We ran r2SCAN on Sn3Ga2Zn3N8 (No. 81) and found that its formation energy is -0.2 eV per atom.

We ran LDA on MoRbTeO6(11-20) surface (No. 149) (5.3 Å thick film) (remark: doubtful: the cell's symmetry or starting geometry may have kept it from a lower structure) and found that its work function is 5.3 eV.

We ran PBEsol on SnZnKCs(010) surface (No. 40) (12.3 Å thick film) (remark: doubtful) and found that its work function is 2.2 eV.

When In3Pd2Sc3(10-10) surface (No. 189) (6.4 Å thick film) is calculated with HSE06, the theoretical band gap is 0.0 eV.